Simulation summary

HSE06 run on orthorhombic silicon carbodiimide nitride (Si2CN4) [Aea2], substitutional Zn on the C site (Zn(C)) (remark: the carriers may be the host's own; a charge may not be stable) finished: q_max (stable charge states) = 2 e
r2SCAN with HSE06 band edges run on cubic gallium aluminum phosphide (Ga3AlP4) [P-43m], substitutional Be on the Ga site (Be(Ga)), ordered alloy (remark: this method missed its lab check) finished: q_max (stable charge states) = 0.00 e, lowest stable charge state = -1 e
r2SCAN with HSE06 band edges run on cubic magnesium zinc selenide (MgZn7Se8) [F-43m], substitutional P on the Zn site (P(Zn)), site 24g of an ordered alloy, 4 Se neighbours, ⟨d⟩ = 2.46 Å (remark: a charge may not be stable) finished: q_max (stable charge states) = 3 e
DD-RSH-CAM run on cubic indium aluminum arsenide (InAl3As4) [P-43m], Cl at an interstitial site (Cl(i)), ordered alloy (remark: a lower state may be missing; this method missed its lab check) finished: q_max (stable charge states) = 1 e, lowest stable charge state = -1 e
HSE06 run on rhombohedral PZT 50/50 (Pb2ZrTiO6) [R3m], substitutional Cu on the Ti site (Cu(Ti)) (remark: this method missed its lab check) finished: q_max (stable charge states) = 1 e, lowest stable charge state = -3 e
DD-RSH-CAM run on orthorhombic hafnium oxide (HfO2) [Pca2_1], substitutional Zr on the Hf site (Zr(Hf)) (remark: a further charge may be stable) finished: q_max (stable charge states) = 0.00 e
r2SCAN with HSE06 band edges run on magnesium aluminate spinel, substitutional Re on the Al site (Re(Al)) (remark: a charge may not be stable; the carriers may be the host's own) finished: q_max (stable charge states) = 4 e
HSE06 run on cubic magnesium zinc selenide (MgZn3Se4) [P-43m], substitutional Br on the Se site (Br(Se)), ordered alloy (remark: this method missed its lab check) finished: q_max (stable charge states) = 1 e, lowest stable charge state = 0.00 e
r2SCAN with HSE06 band edges run on luzonite-type AlAs4Ga3, Pd at an interstitial site (Pd(i)), ordered alloy (remark: a lower state may be missing; a charge may not be stable) finished: q_max (stable charge states) = 1 e, lowest stable charge state = 0.00 e
r2SCAN with HSE06 band edges run on rhombohedral barium titanate, substitutional W on the Ba site (W(Ba)) (remark: a further charge may be stable) finished: q_max (stable charge states) = 4 e, lowest stable charge state = 1 e
r2SCAN with HSE06 band edges run on HZO (HfZrO4) [P-1], substitutional Ce on the Hf site (Ce(Hf)), ordered alloy (remark: a further charge may be stable; not checked against measurements) finished: q_max (stable charge states) = 0.00 e, lowest stable charge state = -1 e
r2SCAN+rVV10 with HSE06 band edges run on monoclinic arsenic triselenide (As2Se3) [C2/m], substitutional I on the Se site (I(Se)), 4i lattice site, nearest-neighbour shell of 3 As atoms, mean separation 2.58 Å (remark: this method missed its lab check) finished: q_max (stable charge states) = 1 e, lowest stable charge state = -1 e